[DFT-PBEsol] ordered ScZnIn0.5Ga0.5O4 [Cm]: Voigt–Reuss–Hill shear modulus = 47.37 GPa, aggregate Young's modulus Y (VRH) = 129.3 GPa, max. Γ phonon freq. (computed cell) = 719.2 cm^-1, ScZnInO4–ScZnGaO4 mixing energy (R3m endmembers as reference) = -4.227 meV atom⁻¹
[PET-OMat-S (machine-learned potential)] ordered PbTe0.25S0.75 [Pm-3m]: Voigt–Reuss–Hill shear modulus = 24.02 GPa, aggregate Young's modulus Y (VRH) = 61.60 GPa, Hill-averaged Poisson ratio = 0.282, longitudinal sound velocity vl (polycrystalline) = 3.263 km/s, vt (polycrystal) = 1.798 km/s, elastic-constant Debye temperature TD = 193.3 K
[PET-OMAD-S (machine-learned potential)] ZnCd3TeSe2S [Cm]: Voigt–Reuss–Hill shear modulus = 17.16 GPa, aggregate Young's modulus Y (VRH) = 46.42 GPa, max. Γ phonon freq. (computed cell) = 262.3 cm^-1, Zn4TeSe2S–Cd4TeSe2S mixing energy (P-42m endmembers as reference) = 6.707 meV atom⁻¹, Hill-averaged Poisson ratio = 0.352, longitudinal sound velocity vl (polycrystalline) = 3.696 km/s
[SevenNet-0 (machine-learned potential)] SnGeSi4O12 [C2]: Voigt–Reuss–Hill shear modulus = 29.24 GPa, aggregate Young's modulus Y (VRH) = 66.56 GPa, max. Γ phonon freq. (computed cell) = 1125 cm^-1, Hill-averaged Poisson ratio = 0.138, longitudinal sound velocity vl (polycrystalline) = 4.669 km/s, vt (polycrystal) = 3.025 km/s
[MACE-MPA-0+D3(BJ) (machine-learned potential)] ordered NaTa0.5Nb0.5O3 [R3]: Voigt–Reuss–Hill shear modulus = 64.59 GPa, aggregate Young's modulus Y (VRH) = 165.4 GPa, second-order elastic constant C11 = 232.3 GPa, second-order elastic constant C12 = 81.93 GPa, second-order elastic constant C13 = 76.88 GPa, second-order elastic constant C33 = 198.9 GPa
[rigid-ion Morse (force field)] ordered Ge0.25Sn0.25Si0.5O2 [Pmmm]: Voigt–Reuss–Hill shear modulus = 133.6 GPa, aggregate Young's modulus Y (VRH) = 345.3 GPa, max. Γ phonon freq. (computed cell) = 998.6 cm^-1, GeSi3O8–GeSn3O8 mixing energy (Pmmm endmembers as reference) = 63.35 meV atom⁻¹
[PET-OMAD-S (machine-learned potential)] SrCaZnWO6 [Pc]: Voigt–Reuss–Hill shear modulus = 57.93 GPa, aggregate Young's modulus Y (VRH) = 153.3 GPa, max. Γ phonon freq. (computed cell) = 809.4 cm^-1, Sr2ZnWO6–Ca2ZnWO6 mixing energy (P21/c endmembers as reference) = 9.341 meV atom⁻¹
[PET-OMat-S (machine-learned potential)] RuIrGaAl [P4mm]: Voigt–Reuss–Hill shear modulus = 103.7 GPa, aggregate Young's modulus Y (VRH) = 267.1 GPa, second-order elastic constant C11 = 351.1 GPa, second-order elastic constant C12 = 139.1 GPa, second-order elastic constant C13 = 141.3 GPa, second-order elastic constant C33 = 351.0 GPa
[PET-MAD-S 1.6 (machine-learned potential)] BeSnAs2 [R3m]: Voigt–Reuss–Hill shear modulus = 40.25 GPa, aggregate Young's modulus Y (VRH) = 99.31 GPa, second-order elastic constant C11 = 123.0 GPa, second-order elastic constant C12 = 33.39 GPa, second-order elastic constant C13 = 28.83 GPa, second-order elastic constant C33 = 131.4 GPa
[DFT-PBEsol] YGaAlN3 [Cc]: Voigt–Reuss–Hill shear modulus = 66.31 GPa, aggregate Young's modulus Y (VRH) = 175.5 GPa
[SevenNet-l3i5 (machine-learned potential)] ordered Cd0.5Zn0.5O [R3m]: Voigt–Reuss–Hill shear modulus = 24.78 GPa, aggregate Young's modulus Y (VRH) = 69.19 GPa, second-order elastic constant C11 = 146.5 GPa, second-order elastic constant C12 = 84.08 GPa, second-order elastic constant C13 = 87.10 GPa, second-order elastic constant C33 = 200.1 GPa
[MACE-MPA-0 (machine-learned potential)] ordered Cd0.2Mg0.6Hg0.2S0.8Te0.1Se0.1 [Pm]: Voigt–Reuss–Hill shear modulus = 15.63 GPa, aggregate Young's modulus Y (VRH) = 42.27 GPa, max. Γ phonon freq. (computed cell) = 356.2 cm^-1, Cd2Hg8S8TeSe–Cd2Mg8S8TeSe mixing energy (Pm endmembers as reference) = -1.222 meV atom⁻¹
[DFT (r2SCAN)] Th3Sc [Pm-3m]: Voigt–Reuss–Hill shear modulus = 31.17 GPa, aggregate Young's modulus Y (VRH) = 78.11 GPa, Hill-averaged Poisson ratio = 0.253, longitudinal sound velocity vl (polycrystalline) = 3.067 km/s, vt (polycrystal) = 1.764 km/s, elastic-constant Debye temperature TD = 186.2 K
[DFT-PBEsol] Ga6PAs5 [P3m1]: Voigt–Reuss–Hill shear modulus = 44.23 GPa, aggregate Young's modulus Y (VRH) = 110.1 GPa, second-order elastic constant C11 = 136.9 GPa, second-order elastic constant C12 = 46.65 GPa
[DFT-PBE] ordered Hg0.5Cd0.5Te [P-4m2]: Voigt–Reuss–Hill shear modulus = 15.40 GPa, aggregate Young's modulus Y (VRH) = 41.14 GPa, second-order elastic constant C11 = 64.33 GPa, second-order elastic constant C12 = 23.75 GPa, second-order elastic constant C13 = 36.11 GPa, second-order elastic constant C33 = 55.91 GPa
[MACE-MPA-0 (machine-learned potential)] LiSbSn2O6 [R3]: Voigt–Reuss–Hill shear modulus = 40.62 GPa, aggregate Young's modulus Y (VRH) = 105.3 GPa, second-order elastic constant C11 = 152.8 GPa, second-order elastic constant C12 = 88.95 GPa, second-order elastic constant C13 = 41.42 GPa, second-order elastic constant C33 = 137.2 GPa